Simulation summary

FeInWO₆ (P312) was studied in a learned potential, on a structure that the potential relaxed and DFT didn't, where its volume of the MLFF-optimized structure without DFT optimization equals 11.34 A^3/atom, its energy of formation ΔE_f from a machine-learned interatomic potential at the geometry optimized with that potential rather than DFT equals -1.974 eV atom⁻¹ and its energy relative to competing phases from a machine-learning potential, on a geometry optimized with the potential but not with DFT equals 32 meV per atom.

Within a learned potential, on a structure that the potential relaxed and DFT didn't, BeSi₂O₅ (I222) is found to have a volume of the MLFF-optimized structure without DFT optimization of 13.29 A^3/atom, an energy of formation ΔE_f from a machine-learned interatomic potential at the geometry optimized with that potential rather than DFT of -3.113 eV atom⁻¹ and an energy relative to competing phases from a machine-learning potential, on a geometry optimized with the potential but not with DFT of 72 meV per atom.